Calculated properties

[PBE0-D3(BJ)/SMD//B3LYP-D4] breaking of the Mo-O bond in a cluster model of MoO3, MoO2(OH)-OMoO2OH, on reaction with HF2⁻ in the aqueous phase, 1 further explicit water, etchant at 1 mol/L, a path on which the metal first binds the new group (remark: this method missed its lab check; the change with temperature is unreliable; the metal has fewer neighbors than in many solids, so may react far more easily than its film; the metal may hold too few waters; with so few waters the barrier may be far off; ωB97M-V's barriers on metals are below measured ones; forms with a further bridge, which can be much lower, were left out): log10 k (Eyring, per bond, k in s⁻¹, 80 °C, 1 M etchant) = 8.8
[ωB97M-V/C-PCM//B3LYP-D4] the aqueous cleavage of the Si-O bond of SiH2(SiH3)-OH (a cluster model of silicon) by OH⁻, 3 further explicit waters, etchant at 1 mol/L, associative path (remark: this method missed its lab check; the change with temperature is unreliable): log10 k (Eyring, per bond, k in s⁻¹, 80 °C, 1 M etchant) = 5.5
[LC-ωPBE-D3(BJ)/SMD//B3LYP-D4] aqueous cleavage of the Si-O bond of Si(SiH3)3-OH (a cluster model of silicon) by OH⁻, 3 further explicit waters, etchant at 1 mol/L, associative path (remark: this method missed its lab check; the change with temperature is unreliable): log10 k (Eyring, per bond, k in s⁻¹, 80 °C, 1 M etchant) = 4.1
[ωB97M-V/C-PCM//B3LYP-D4] the aqueous cleavage of the In-O bond of In(OH)2(H2O)-OSi(OH)3 (a cluster model of a silicate of In) by acid hydrolysis with H3O⁺, 3 further explicit waters, etchant at 1 mol/L, hydrolysis (remark: this method missed its lab check; the change with temperature is unreliable; a lower path may exist; the metal has fewer neighbors than in many solids, so may react far more easily than its film; the metal may hold too few waters; ωB97M-V's barriers on metals are below measured ones; forms with a further bridge, which can be much lower, were left out): log10 k (Eyring, per bond, k in s⁻¹, 80 °C, 1 M etchant) = 5.9, log10 k (Eyring, per bond, k in s⁻¹, 160 °C, 1 M etchant) = 7.0
[PBE0-D3(BJ)/SMD//B3LYP-D4] the aqueous cleavage of the Si-N bond of Si(NH2)2(OH)-NHSiH3 (a cluster model of silicon nitride) by HF, 2 further explicit waters, etchant at 1 mol/L, associative path (remark: this method missed its lab check; the change with temperature is unreliable; probably overstates the barrier, as another protonated group would leave first; a deeper minimum may come first, from which it would be higher; ωB97M-V's Si-N barriers are far below those from measured etch rates): log10 k (Eyring, per bond, k in s⁻¹, 80 °C, 1 M etchant) = 6.1
[DLPNO-CCSD(T)/CBS//B3LYP-D4 plus ωB97M-V/SMD solvation] the aqueous cleavage of the Si-N bond of Si(NH2)(OH)2-NH2 (a cluster model of silicon nitride) by two HF, 3 further explicit waters, etchant at 1 mol/L, its parts already together, associative path (remark: this method missed its lab check; the change with temperature is unreliable; ωB97M-V's Si-N barriers are far below those from measured etch rates): log10 k (Eyring, per bond, k in s⁻¹, 80 °C, 1 M preassociated etchant) = 7.0
[r2SCAN-D4/SMD//B3LYP-D4] wet-etch step in which HF and H3O⁺ in water jointly break the Ge-Si bond of the SiGe cluster model Ge(SiH3)2(OH)-SiH3, 3 further explicit waters, etchant at 1 mol/L, its parts already together, direct path with no adduct (remark: this method missed its lab check; the change with temperature is unreliable; ωB97M-V's barriers for Ge and SiGe are far above those from measured etch rates): log10 k (Eyring, per bond, k in s⁻¹, 80 °C, 1 M preassociated etchant) = -12.2
[PBE0-D3(BJ)/SMD//B3LYP-D4] aqueous cleavage of the Sn-O bond of Sn(CH3)(OH)2-OSn(OH)2CH3 (a cluster model of a tin-oxo resist) by water, 3 further explicit waters, in pure water, hydrolysis (remark: this method missed its lab check; the change with temperature is unreliable; the metal has fewer neighbors than in many solids, so may react far more easily than its film; the metal may hold too few waters; ωB97M-V's barriers on metals are below measured ones; forms with a further bridge, which can be much lower, were left out): log10 k (Eyring, per bond, k in s⁻¹, 80 °C, pure water) = 9.4, log10 k (Eyring, per bond, k in s⁻¹, 160 °C, pure water) = 8.3
[LC-ωPBE-D3(BJ)/SMD//B3LYP-D4] aqueous cleavage of the Zn-O bond of Zn(OH)(H2O)2-OSn(OH)3 (a cluster model of an oxide of In, Ga, Zn or Sn, such as IGZO or ITO) by water, 3 further explicit waters, in pure water, hydrolysis (remark: this method missed its lab check; the change with temperature is unreliable; the metal has fewer neighbors than in many solids, so may react far more easily than its film; the metal may hold too few waters; ωB97M-V's barriers on metals are below measured ones; forms with a further bridge, which can be much lower, were left out): log10 k (Eyring, per bond, k in s⁻¹, 80 °C, pure water) = 7.9, log10 k (Eyring, per bond, k in s⁻¹, 160 °C, pure water) = 8.9
[r2SCAN-D4/SMD//B3LYP-D4] cleavage of the Si–Si bond in the Si cluster model SiH2F-SiH3 by aqueous F⁻, 3 further explicit waters, etchant at 1 mol/L, associative path (remark: this method missed its lab check; the change with temperature is unreliable; rough, as its top isn't a saddle): log10 k (Eyring, per bond, k in s⁻¹, 80 °C, 1 M etchant) = 2.2
[r2SCAN-D4/SMD//B3LYP-D4] the aqueous cleavage of the Ti-O bond of TiF3-OSi(OH)3 (a cluster model of a silicate of Ti) by acid hydrolysis with H3O⁺, 3 further explicit waters, etchant at 1 mol/L, hydrolysis (remark: this method missed its lab check; the change with temperature is unreliable; the metal has fewer neighbors than in many solids, so may react far more easily than its film; the metal may hold too few waters; ωB97M-V's barriers on metals are below measured ones; forms with a further bridge, which can be much lower, were left out): log10 k (Eyring, per bond, k in s⁻¹, 80 °C, 1 M etchant) = 5.3, log10 k (Eyring, per bond, k in s⁻¹, 160 °C, 1 M etchant) = 5.0
[ωB97M-V/C-PCM//B3LYP-D4] the aqueous cleavage of the Si-Sb bond of SiH2(OH)-SbH2 (a cluster model of antimony-doped silicon) by water (helped by NH3), 3 further explicit waters, etchant at 1 mol/L, associative path (remark: this method missed its lab check; the change with temperature is unreliable): log10 k (Eyring, per bond, k in s⁻¹, 80 °C, 1 M etchant) = 3.9